First-principles data

CsF6Ni2 (space group #227) was studied in r2SCAN+U, where its mean Bader atomic volume of cesium equals 35.8 Å³, its mean Bader atomic volume of nickel equals 7.7 Å³ and its mean Bader atomic volume of fluorine equals 13.3 Å³.

barium trimolybdate (BaMo3O10) (space group #14) was studied in HSE, where its calculated Eg equals 3.8 eV.

Ag2HgSSe3Si (space group #8) was studied in r2SCAN+rVV10, where its S quadrupolar coupling magnitude equals 16.3 MHz and its highest zero-field quadrupole resonance frequency of the S nuclei equals 8.32 MHz.

BaCsI4Li (space group #11) was studied in r2SCAN+rVV10, where its minimum lithium–iodine bond distance d_min equals 2.68 Å, its minimum barium–iodine bond distance d_min equals 3.44 Å and its minimum cesium–iodine bond distance d_min equals 3.74 Å.

Within r²SCAN, FeGaNi (space group #156) is found to have a saturation magnetization of 0.97 T and a spin polarisation P(EF) of -31 %.

Br4CsCuLi (space group #2) was studied in r2SCAN+rVV10, where its electron effective mass at 5° from the normal to the ac plane equals 4.3 m₀, its electron effective mass at 9° from [101] equals 14 m₀ and its effective electron mass at 17° to the a direction equals 18 m₀.

ZnNiF5 (space group C2/c) was studied in r2SCAN+U, where its calculated dE_g^dir/d ln V equals -0.86 eV, its log-log slope of magnetic moment versus volume equals 0.60 and its bulk modulus equals 78.9 GPa.

K2NaSbCl6 (space group P21/c) was studied in r2SCAN+rVV10, where its me* (DOS) equals 1.3 m₀, its electron effective density of states (Nc) at 300 K equals 3.7e+19 cm^-3, its ΔE to next CB equals 0.02 eV, its effective mass of a hole (m*h) equals 9.9 m₀, its valence band DOS mass equals 14 m₀ and its 300 K effective density of valence-band states NV equals 1.3e+21 cm^-3.

Within r²SCAN, Au2In4Nd (space group #62) is found to have a ħω_p of 3.20 eV, an rms band velocity at the Fermi level of 5.69 ×10⁵ m/s, a product of resistivity and mean free path of 29.0 ×10⁻¹⁶ Ω m², a min. plasma freq. of 2.43 eV, a ħω_p (max) of 4.20 eV and an electrical resistivity times electron mean free path (ρ·λ) for transport along the best axis of 16.9 ×10⁻¹⁶ Ω m².

BaInMg2 (space group #63) was studied in r²SCAN, where its E_form equals -0.3 eV/atom.

SmZn12 (space group #139) was studied in r²SCAN, where its dNN(Zn–Zn) equals 2.54 Å and its minimum samarium–zinc bond distance d_min equals 3.13 Å.

Within r²SCAN, DyLa3O6 (space group #148) is found to have an electron band mass of 0.62 m₀.